First-principles data

When Mo3 O11 Tc1 in Cm is calculated with r2SCAN+U, the site magnetic moment (max.) is 1.32 μ_B, the μ_0M_s is 0.00 T and the energy of the lowest non-ferromagnetic order relative to the ferromagnetic state is -169 meV per magnetic atom.
When Mo1 O4 Pa1 in I4_1md is calculated with r2SCAN, the D_calc is 7.88 g/cm3, the formation energy ΔEcp relative to the most competing phases is 108 meV atom⁻¹ and the cohesive energy (E_coh) is 6.82 eV atom⁻¹.
We ran r2SCAN+U on Ba1 Ga1 O4 Y1 in Cmcm (NSP calculation) and found that its theoretical Eg^dir is 4.07 eV.
When Ni1 O5 Sc2 in C2/m is calculated with HSE06, the atomic volume is 10.5 Å^3/atom.
We ran r2SCAN on B1 Fe4 Sc1 in P6/mmm and found that its theoretical energy band gap is 0.00 eV.
When Cd8 O7 Te1 in Fm-3m is calculated with r2SCAN, the compression modulus is 123 GPa.
When B1 Cu1 O2 in I-42d is calculated with r2SCAN, the rigidity modulus is 80 GPa and the modulus of elasticity is 214 GPa.
We ran DD-r2SCANH with spin-orbit coupling on Bi2O3 in Cmcm and found that its smallest vertical gap relative to the band gap Eg, both from DD-r2SCANH is 0.29 eV.
When Pt1 Rh3 Te8 in P-3m1 is calculated with r2SCAN, the rigidity modulus is 22 GPa and the modulus of elasticity is 57 GPa.
When Tl2O in P-3m1 is calculated with HSE06, the theoretical Eg^dir is 1.22 eV.
When Cu1 Si1 Zr2 in Pnma is calculated with r2SCAN, the formation energy is -0.59 eV atom⁻¹.
We ran r2SCAN on NiPd11Tl4H3 in Pmmm and found that its atomic volume is 14.1 Å^3/atom.
When Al2 Co1 in Fm-3m is calculated with PBEsol+DMFT at 600 K with a fixed double counting, paramagnetic, the charge gap of the paramagnetic DMFT solution is 0.0 eV, the correlation-induced mass enhancement calculated with DMFT is 1.22, the γ_DMFT per f.u. is 5.5 mJ/(mol K²), the maximum root-mean-square z component of the instantaneous local moment in DMFT is 1.30 μ_B and the largest PM-state long-lived site magnetic moment along one axis calculated with DMFT is 0.12 μ_B.
When Cu6 Mo1 in P-1 is calculated with r2SCAN, the atomic volume is 12.2 Å^3/atom.
We ran r2SCAN on the (001) face of C2 O14 Si5 in P-4n2 (differently terminated) and found that its surface formation energy is 1.39 J m-2.
When Bi1 Cd1 K1 Na2 O1 in Cmcm is calculated with r2SCAN+rVV10, the atomic volume is 24.7 Å^3/atom.
We ran r2SCAN on Hf4FeSi in P4/mcc and found that its compression modulus is 136 GPa.
We ran r2SCAN+rVV10 on Au2MoO4(CO2) in P-1 and found that its magnetic moment is 0.00 μ_B/atom.
When N1 Sc2 Ta2 in P4/nmm is calculated with r2SCAN (remark: the magnetic order is undecided), the site magnetic moment (max.) is 0.16 μ_B, the μ_0M_s is 0.07 T, the modulus of the electron spin polarization P(EF) is 2 % and the energy of the lowest non-ferromagnetic order relative to the ferromagnetic state is 1 meV per magnetic atom.
We ran r2SCAN on Ag1 Al1 O6 Ti2 in Pnma and found that its magnetic moment is 0.00 μ_B/atom.
We ran r2SCAN on Co3In in P4/nmm and found that its D_calc is 8.60 g/cm3, its formation energy ΔEcp relative to the most competing phases is 83 meV atom⁻¹, its cohesive energy (E_coh) is 4.07 eV atom⁻¹ and its electronic DOS g(EF) is 0.63 per eV per atom.
When the (211) face of Cu1 Ni1 Pd2 in P4/mmm is calculated with PBEsol, the work function φ is 4.98 eV.
We ran HSE06 fit to orders on Cu2 Li1 O2 in Pnma (transition: Néel) and found that its T_N^MF (HSE06, energy mapping) is 67 K, its Curie-Weiss temperature from HSE06 energy mapping is 48 K, its HSE06 spin-wave bandwidth from exchange constants fitted to magnetic orderings is 64 meV and its magnon velocity from HSE06 energy mapping is 5.1 km s⁻¹.
When Sc2Ir4PtAlB2 in P4/mbm is calculated with r2SCAN, the D_calc is 13.62 g/cm3, the cohesive energy (E_coh) is 6.78 eV atom⁻¹ and the electronic DOS g(EF) is 0.197 per eV per atom.